Computed values

compound & space group & system & functional & remark & average magnitude of the atomic magnetic moments [μ_B] & max. abs. site magnetic moment [μ_B] \\
\hline
orthorhombic Ni$_{2}$Si & Pnma & randomly distributed Ni_Si substitutional defects, 36% Si-site defects, equivalent to 12.0 in every 100 lattice sites, spins initialized ferromagnetically & r2SCAN on PBEsol geometries & a cell changed shape, which a film might not allow; this functional tends to overestimate metals' moments & 0.15 & 0.66 \\